First-principles data

Q: What does vdW-DF give for ZnMg₃S₄ (P4̄3m)?
A: The volume is 23.5 Å³/atom.

Q: What does r²SCAN give for Pt₃CoFe₂ (P2/m)?
A: The lattice constant a is 4.617 Å, the lattice constant b is 2.711 Å, the lattice constant c is 6.596 Å, the density is 15.21 g/cm³, the mean distance to the nearest neighbour is 2.659 Å and the β of the conventional cell is 92.03 °.